Simulation summary

At the r²SCAN+rVV10 with HSE06 band edges level, Cl on Se's site in beta-InSe in P63/mmc (in the growth that favours it most) (remark: further charges may be stable) shows a ΔH_f (E_F = E_VBM + E_g/2) of 0.65 eV.

According to r²SCAN with HSE06 band edges, the Liᵢ defect in quartz-type gallium phosphate (remark: further charges may be stable) has a no. of unpaired electrons for defect charge +1 of 0.00 and a no. of unpaired electrons for defect charge 0 of 1.

According to r²SCAN+rVV10 with HSE06 band edges, the Cr_{Zn} defect in Sr₂ZnP₂ in Cmc2₁ has a spectral width of the emission at T = 300 K (e⁻ capture, initial q = 0) of 0.30 eV.

According to r²SCAN with HSE06 band edges, the Liᵢ defect in niobium(V) oxide in P1 has a charge-state transition level (0/+) referenced to the VBM of 3.04 eV and a charge-state transition level (0/+) under the CBM of 0.01 eV.